DFT results

C diffusion along the coincidence interface of Rh(111) with Ti-terminated TiN(111) (matched at 16:13 surface cells, rotated by 13.9°, TiN strained by -0.4% and -0.4%) was studied in GGA-PBEsol (remark: the same calculation in r2SCAN missed its lab check; an idealized interface), where its migration barrier of the interstitial C (along [-101]) equals 2.35 eV and its migration barrier of the interstitial C (along [1-21]) equals 2.35 eV.
Within GGA-PBEsol, intergranular diffusion of carbon along the Σ3(112)[1-10] symmetrical tilt boundary of bcc molybdenum (remark: the same calculation in r2SCAN missed its lab check) is found to have a migration barrier of the interstitial C (along [1-10]) of 2.03 eV and a migration barrier of the interstitial C (along [11-1]) of 2.26 eV.
Within RPBE, C GB diffusion in fcc Rh (along the Σ7 (321)[-111] symmetric tilt GB) (remark: the same calculation in r2SCAN missed its lab check) is found to have a migration barrier of the interstitial C (along [-111]) of 0.58 eV and a migration barrier of the interstitial C (along [1-45]) of 0.80 eV.
Within RPBE, C diffusion in bulk hcp Ru (remark: the same calculation in r2SCAN missed its lab check) is found to have a migration barrier of the interstitial C of 1.39 eV.